Computed values

formula & space group & case & theory & remark & result & measured \\
\hline
zinc tetraphosphide & P2_1/c & - & DFT (LDA) & - & atomic volume 17.5 Å³ per atom & - \\
PrMn2ZnP3 & Cmcm & - & DFT-PBE & - & atomic volume 19.8 Å³ per atom & - \\
HfTi4V2N7 & R3m & - & DFT (r2SCAN) & doubtful: it includes the strain energy of another functional's geometry & formation energy per atom -1.68 eV per atom & - \\
ordered Ta0.5Nb0.5Mo & C2/m & - & revTPSS & doubtful: it includes the strain energy of another functional's geometry & formation energy per atom -0.08 eV per atom & - \\
wurtzite GaN & P63mc & -1% uniaxial strain along [1-100] & HSE06@PBE & - & calculated smallest direct gap 2.915 eV & unstrained GaN (2H, P63mc): band gap 3.44 eV (direct) \\
Ni2GaAs & Pmn2_1 & uniaxially strained by +2% along [010] & DFT-PBEsol & - & DOS within ~0.2 eV of E_F 0.389 states/eV per atom & - \\
TiSSe & P-6m2 & ordered P-6m2 structure with 50% unlike-atom pairs & DFT-PBEsol & doubtful: it includes the strain energy of another functional's geometry & E_rel (reference: P-6m2 ordering, 0% unlike pairs) -7.759 meV atom⁻¹ & - \\
Pd2NCl & P-4m2 & keeping the Pt2NCl lattice & DFT-PBEsol & - & G_VRH 26.21 GPa; modulus of elasticity (Hill average) 73.18 GPa; elastic stiffness coefficient c11 180.7 GPa; elastic stiffness coefficient c12 51.63 GPa; elastic stiffness coefficient c13 94.59 GPa; elastic stiffness coefficient c33 250.7 GPa & - \\
CsSnClBr2 & P4/mmm & - & DFT (LDA) & - & formation energy per atom -1.62 eV per atom & - \\
K2TlInO2Se2 & Pmm2 & [100], [001] shear strain component = +1.2% & DFT-PBEsol & - & DOS within ~0.4 eV of E_F 0.204 states/eV per atom; strain energy E_s 0.003 meV atom⁻¹; shear stress -0.005 GPa & - \\
ZrSSe & - & sheet & DFT-PBEsol & doubtful & EA 5.25 eV & - \\
SiCO4 & Cmmm & - & PBE+D3(BJ) & - & calculated smallest direct gap 2.489 eV & - \\